DFT results

compound & space group & system & functional & calculated E_gap at the surface [eV] \\
\hline
BaLaAgTe₃ (010) surface & Cmcm, orthorhombic & Ba termination above 2 Te & r2SCAN+rVV10 & 1.16 \\